Simulation summary

| formula | symmetry | theory | mean Mo–neighbor distance (14 nearest neighbors) [Å] |
|---|---|---|---|
| monoclinic IrMo4Nb2Pt | Pm, No. 6 | r²SCAN | 2.927 |